- amorphous In-Ga mixed oxide with a molar In-to-Ga ratio of 2:1, O atom (bonded to 3 In; 2.98 Å from the defect) at interstitial H (charge -1; as H on metal; nearest metals Ga at 1.8 Å, In at 1.8 Å, In at 2.9 Å, Ga at 3.0 Å and Ga at 3.3 Å): r²SCAN (remark: such values missed their lab check; a learned potential made the glass; usually not the lowest form at this charge; the sign means little, as η is near 1) quadrupole coupling C_Q of ¹⁷O -2.69 MHz, field-gradient asymmetry η 0.92